Simulation summary

compound & case & theory & remark & C–H distance in the transition state, breaking bond [angstrom] & H···O distance in the TS geometry (bond making) [angstrom] & magnitude of the imaginary vibrational wavenumber at the saddle point, slab kept rigid [cm^-1] & net Bader charge of the adsorbate at the transition state [e] & zero-point energy contribution to the forward activation barrier [eV] \\
\hline
reaction Ru(Me-amd)2(CO)2* + O* → Ru(CH3NC(CH2)NCH3)(Me-amd)(CO)2* + OH* on Ru(10-11) & Me-amd: N,N'-dimethylacetamidinate & rev-vdW-DF2 & the barrier may be too low, as DFT didn't follow the whole path & 1.50 & 1.16 & 988 & -1.60 & -0.09 \\